First-principles data

w-AlN, Ag replacing Al (Ag(Al)), charge 0, spin 1, about C1 symmetry, nucleus: Al with 4 N at 1.88 to 1.90 Å, 4.6 Å from the atom with the most spin | HSE06 | quadrupole coupling eQVzz/h of ²⁷Al: 3.43 MHz | field-gradient asymmetry η: 0.03 | net spin on the atom (in its Voronoi cell): 0.000 electrons | net s spin on the atom (in its PAW sphere): -0.002 electrons | net p spin on the atom (in its PAW sphere): -0.003 electrons | net d spin on the atom (in its PAW sphere): 0.002 electrons
α-Al2O3, Zr–Zr complex (Zr(Al)–Zr(Al)), charge -1, spin 1/2, about Ci symmetry, nucleus: Al with 6 O at 1.82 to 1.99 Å, 3.24 Å from the atom with the most spin, mean of 2 alike | DD-PBE0 on HSE06 geometries | quadrupole coupling eQVzz/h of ²⁷Al: -4.32 MHz | net spin on the atom (in its Voronoi cell): 0.005 electrons